With SevenNet-l3i5+D3(BJ) (machine-learned potential), we obtain for an isolated sheet of ordered InTe0.25Se0.25S0.5 [Cm, #8] (number of layers: 1) an E_f of -0.44 eV per atom.

Calculations on LiInO2 [R-3m] with DFT-PBEsol yield an atomic volume of 10.9 Å³/atom.

Calculations on ordered Hf0.5Zr0.5Si(010) [Pmc2_1, #26] (d_slab = 15.7 Å) with DFT-r2SCAN yield a work function Φ of 3.90 eV.

Calculations on ordered TiSe0.5S0.5(100) [Imm2, #44] (d_slab = 6.6 Å) with DFT-PBEsol yield a surface energy σ of 1.62 J m⁻².

Calculations on antimony incorporated on the selenium sublattice (SbSe) in 1T-TiSe2 (1-in-18 replacement) with DFT (LDA) yield an electronic DOS in a window of about ±0.4 eV centered on the Fermi energy of 0.415 states/eV per atom.

Calculations on Sn2AuPd(10-10) [P-3m1, #164] (d_slab = 14.7 Å) with DFT-PBE yield an electronic DOS in a window of about ±0.2 eV centered on the Fermi energy of 0.432 states/eV per atom.

Calculations on an isolated sheet of ordered NbWS2Te0.5Se1.5 with PBEsol+SOC (remark: doubtful) yield a work function Φ of 5.70 eV.

Calculations on Ge3N4 [I-43d, #220] with DFT (LDA) yield an atomic volume of 10.9 Å³/atom.

Calculations on GeBi2Te4 [R3m, #160] with rSCAN (remark: doubtful) yield a conduction-band effective mass of 0.26 m0.

With DFT (LDA), we obtain for Al3Ga5N3Sb5 [P3m1, #156] an electronic DOS in a window of about ±0.4 eV centered on the Fermi energy of 0.224 states/eV per atom.

Calculations on the (111) surface of Ru [Fm-3m] (4.4 Å film) with DFT-PBE yield a work function Φ of 5.02 eV. In experiments on Ru (hcp, P63/mmc), the work function is 4.71 eV (298 K).

With DFT-PBEsol, we obtain for TiSi2-type TiGe2(100) (d_slab = 3.7 Å) a surface energy σ of 1.65 J m⁻².

With DFT (LDA), we obtain for L12 Zn3Mn [Pm-3m, #221] (remark: not the ground state) a total magnetic moment per atom of 0.68 μB per atom.

Calculations on the (111) surface of diamond-cubic Ge [Fd-3m] (16.4 Å film, hydrogen-capped) with DFT-r2SCAN (remark: doubtful: it includes the strain energy of another functional's geometry) yield a γ (relative to bulk and molecular H2) of 0.309 J m⁻².

With DFT-PBE, we obtain for the (11-20) surface of TaW2C3 [P-6m2] (8.8 Å film) a theoretical Eg of 0.00 eV.

Calculations on bismuth incorporated on the silicon sublattice (BiSi) (next to 5 Ge and 5 W) in WGeSi [Cm, #8] (1-in-12 replacement) with AM05 yield an electronic DOS in a window of about ±0.4 eV centered on the Fermi energy of 0.215 states/eV per atom.